BaCo2Si2 (I4/mmm), (100)-oriented surface, 7.8 Å slab
functional: DFT (PBEsol)
work function Φ: 2.89 eV

LaNiCuSi2 (I-4m2), (100) surface, 6.1 Å film
functional: r2SCAN+SOC
work function Φ: 3.85 eV

TaIrSi (Pnma), (001)-oriented surface, 14.5 Å slab
functional: HSE12s
work function Φ: 4.54 eV

Au4Cu5Zn, (100) film, about 13 Å thick (on the ordered crystal's own axes)
functional: r2SCAN-L
work function Φ: 4.61 eV